Computed values

| Compound | Symmetry | System | Method | Result |
|---|---|---|---|---|
| Zn2Ga4Se5S3 | P21 | - | r2SCAN+rVV10 | theoretical density 4.77 g/cc; decomposition energy ΔE_d (compound minus competing phases) 15 meV/atom; crystal binding energy relative to isolated atoms 3.53 eV/atom |
| CaAgMo2O8 | P1, #1 | treated as non-magnetic | r2SCAN+U | theoretical density 4.79 g/cc |
| InAlO3 | C2/c, #15 | - | r2SCAN | theoretical density 5.37 g/cc; decomposition energy ΔE_d (compound minus competing phases) 30 meV/atom; crystal binding energy relative to isolated atoms 5.45 eV/atom |
| 2H-silver aluminium oxide | - | - | PBEsol | theoretical density 6.32 g/cc; decomposition energy ΔE_d (compound minus competing phases) -53 meV/atom |
| LiLaSi | P4/nmm | - | optB86b-vdW | theoretical density 4.32 g/cc; decomposition energy ΔE_d (compound minus competing phases) 14 meV/atom; DOS(E_F) 0.35 per eV per atom |
| Y2ZnSe4 | P63mc, #186 | - | r2SCAN | theoretical density 4.89 g/cc; decomposition energy ΔE_d (compound minus competing phases) 39 meV/atom; crystal binding energy relative to isolated atoms 4.61 eV/atom |
| Ti2MoB6 | P6/mmm | - | r2SCAN | theoretical density 5.55 g/cc; decomposition energy ΔE_d (compound minus competing phases) 32 meV/atom; crystal binding energy relative to isolated atoms 6.64 eV/atom; DOS(E_F) 0.30 per eV per atom |
| MgZr7C4Bi2H4 | R-3m | - | r2SCAN | theoretical density 6.89 g/cc; crystal binding energy relative to isolated atoms 5.55 eV/atom; DOS(E_F) 0.245 per eV per atom |
| Zr5In4C4 | P-3m1, #164 | - | r2SCAN | theoretical density 6.86 g/cc; decomposition energy ΔE_d (compound minus competing phases) 27 meV/atom; crystal binding energy relative to isolated atoms 5.98 eV/atom; DOS(E_F) 0.23 per eV per atom |
| AcVO4 | P21/c, #14 | - | r2SCAN+rVV10 | theoretical density 6.43 g/cc; crystal binding energy relative to isolated atoms 6.72 eV/atom |
| Ag2Hg2SiSe3S2 | C2, #5 | - | r2SCAN | theoretical density 6.30 g/cc; decomposition energy ΔE_d (compound minus competing phases) 41 meV/atom; crystal binding energy relative to isolated atoms 2.82 eV/atom |
| Rh5Cd2SiB2 | P4/mbm, #127 | - | r2SCAN | theoretical density 10.18 g/cc; decomposition energy ΔE_d (compound minus competing phases) -4 meV/atom; crystal binding energy relative to isolated atoms 5.13 eV/atom; DOS(E_F) 0.23 per eV per atom |
| Ga2SnBi2 | I4/mmm, #139 | - | r2SCAN+rVV10 | theoretical density 8.72 g/cc; decomposition energy ΔE_d (compound minus competing phases) 176 meV/atom; crystal binding energy relative to isolated atoms 2.75 eV/atom; DOS(E_F) 0.44 per eV per atom |
| ScGe2 | Cmcm | - | r2SCAN | theoretical density 5.72 g/cc; decomposition energy ΔE_d (compound minus competing phases) 20 meV/atom; crystal binding energy relative to isolated atoms 4.50 eV/atom; DOS(E_F) 0.37 per eV per atom |
| CuMgZnTe3 | P-1 | - | r2SCAN+rVV10 | theoretical density 5.52 g/cc; decomposition energy ΔE_d (compound minus competing phases) 110 meV/atom; crystal binding energy relative to isolated atoms 2.96 eV/atom; DOS(E_F) 0.20 per eV per atom |
| CaGe2S5 | Cmce | - | r2SCAN | theoretical density 2.77 g/cc; decomposition energy ΔE_d (compound minus competing phases) 34 meV/atom; crystal binding energy relative to isolated atoms 3.97 eV/atom |
| KBaPt4 | F-43m | - | r2SCAN | theoretical density 13.04 g/cc; decomposition energy ΔE_d (compound minus competing phases) -24 meV/atom; crystal binding energy relative to isolated atoms 4.89 eV/atom; DOS(E_F) 0.28 per eV per atom |
| CoNi3Ge4 | Pm, #6 | - | r2SCAN | theoretical density 8.29 g/cc; decomposition energy ΔE_d (compound minus competing phases) 0 meV/atom; crystal binding energy relative to isolated atoms 4.50 eV/atom; DOS(E_F) 0.31 per eV per atom |
| In3AlSb2As2 | C2, #5 | - | r2SCAN+rVV10 | theoretical density 5.34 g/cc; decomposition energy ΔE_d (compound minus competing phases) 40 meV/atom; crystal binding energy relative to isolated atoms 3.23 eV/atom |
| Ge5O(AsO4)6 | R-3c, #167 | - | r2SCAN+rVV10 | theoretical density 4.07 g/cc; decomposition energy ΔE_d (compound minus competing phases) 35 meV/atom; crystal binding energy relative to isolated atoms 4.55 eV/atom |
| MgZnPN3 | Cc, #9 | - | r2SCAN | theoretical density 4.24 g/cc; decomposition energy ΔE_d (compound minus competing phases) -1 meV/atom; crystal binding energy relative to isolated atoms 4.32 eV/atom |
| CaMg2Mn2(CN2)5 | P-1, #2 | - | r2SCAN+rVV10 | theoretical density 2.87 g/cc; decomposition energy ΔE_d (compound minus competing phases) 16 meV/atom; crystal binding energy relative to isolated atoms 5.61 eV/atom |
| Rb2Zn2SbAs | Pmmn, #59 | - | r2SCAN+rVV10 | theoretical density 4.54 g/cc; decomposition energy ΔE_d (compound minus competing phases) 10 meV/atom; crystal binding energy relative to isolated atoms 2.32 eV/atom |
| ScTiSb | P4/nmm | - | r2SCAN | theoretical density 5.66 g/cc; decomposition energy ΔE_d (compound minus competing phases) -17 meV/atom; crystal binding energy relative to isolated atoms 4.57 eV/atom; DOS(E_F) 0.73 per eV per atom |
| V6WSe10S4 | R3, #146 | - | r2SCAN+rVV10 | theoretical density 5.64 g/cc; decomposition energy ΔE_d (compound minus competing phases) 42 meV/atom; crystal binding energy relative to isolated atoms 4.54 eV/atom; DOS(E_F) 0.13 per eV per atom |
| K2PdSnS4 | I4/mcm | - | r2SCAN+rVV10 | theoretical density 3.74 g/cc; decomposition energy ΔE_d (compound minus competing phases) 1 meV/atom; crystal binding energy relative to isolated atoms 3.69 eV/atom |
| AuSn2Se4 | R-3m, #166 | - | r2SCAN+rVV10 | theoretical density 7.41 g/cc; decomposition energy ΔE_d (compound minus competing phases) 53 meV/atom; crystal binding energy relative to isolated atoms 3.41 eV/atom; DOS(E_F) 0.22 per eV per atom |
| TiV4O5 | I4/m, #87 | - | r2SCAN+U | theoretical density 5.37 g/cc; decomposition energy ΔE_d (compound minus competing phases) 118 meV/atom |
| Na2Ta8C9 | R-3m, #166 | - | r2SCAN | theoretical density 11.19 g/cc; decomposition energy ΔE_d (compound minus competing phases) 119 meV/atom; crystal binding energy relative to isolated atoms 7.53 eV/atom; DOS(E_F) 0.25 per eV per atom |
| LaPd5Cu2 | I4/mmm, #139 | - | r2SCAN | theoretical density 10.41 g/cc; decomposition energy ΔE_d (compound minus competing phases) 20 meV/atom; crystal binding energy relative to isolated atoms 4.49 eV/atom; DOS(E_F) 0.26 per eV per atom |
| LiVSiS3 | P-31m | - | r2SCAN+rVV10 | theoretical density 2.92 g/cc; decomposition energy ΔE_d (compound minus competing phases) -19 meV/atom; crystal binding energy relative to isolated atoms 4.60 eV/atom |
| CsTa5Te10 | Amm2, #38 | - | r2SCAN+rVV10 | theoretical density 6.63 g/cc; decomposition energy ΔE_d (compound minus competing phases) 42 meV/atom; crystal binding energy relative to isolated atoms 4.71 eV/atom; DOS(E_F) 0.28 per eV per atom |